Computed values

Calculations on Bi2InSbTe6 [Cm] with PBE+D3(BJ) yield a ΔE_mix vs. C2/m BiSbTe3 and C2/m BiInTe3 of 0.352 meV atom⁻¹.